First-principles data

[DFT-r2SCAN] diffusion of copper along the Σ3 (112)[11̄0] symmetrical tilt grain boundary in face-centered cubic rhodium (remark: this method missed its lab check): diffusion barrier of the Cu_RhV_Rh pair along [11̄0] = 0.93 eV, diffusion barrier of the Cu_RhV_Rh pair along [111̄] = 1.00 eV, diffusion barrier of the Cu interstitial or interstitialcy along [11̄0] = 0.90 eV, diffusion barrier of the Cu interstitial or interstitialcy along [111̄] = 1.53 eV